r2SCAN+rVV10 run on orthorhombic MnNdRbTe3 (space group Cmcm, orthorhombic) finished: hole mass (along a) = 0.67 m_e, hole mass (along b) = 1.3 m_e, hole mass (along c) = 4.9 m_e